| Compound | Space group | Case | Functional | Remark | Result |
|---|---|---|---|---|---|
| BaCrS₂ | P4/nmm | Cs_Ba defect, site fraction 1/8 | PBEsol | doubtful: the moment doesn't fit the electron count, so bands are partly filled on this k-mesh | total spin moment m_s of the cell 0.555 μ_B; highest spin moment of any atom 3.044 μ_B |
| MnHfF6 | Fm-3m | Y substituting for Hf, 1 in 4 | r2SCAN+rVV10 | doubtful: the cell's symmetry or starting geometry may have kept it from a lower structure | calculated gap between the highest occupied and lowest unoccupied levels 0.000 eV |